DFT results

r2SCAN+rVV10 predicts that TDMAH adsorbed on clean Al(111) (adsorbed as the whole molecule, 0.91 per square nanometre) has a minimum Hf-Al distance between adsorbate Hf and surface Al of 3.12 angstrom, a minimum N-Al distance between adsorbate N and surface Al of 1.98 angstrom, a largest adsorption-induced change in Hf-N bond length of 0.314 angstrom, a largest adsorption-induced change in C-N bond length of 0.031 angstrom and a largest adsorption-induced change in C-H bond length of -0.010 angstrom.